Simulation summary

We ran r2SCAN on orthorhombic ordered Ir2Si0.5Ge0.5 (space group Pmn2_1) and found that its mean atomic volume is 13.9 Å³ per atom.